Simulation summary

In the lab, PbSnF4 (fluorite, Fm-3m) shows a band gap of 3.5 eV (quenched to room temperature). Calculations on alpha-PbSnF4 in P4/nmm, #129 with r2SCAN meta-GGA yield a computed Eg^dir of 3.753 eV.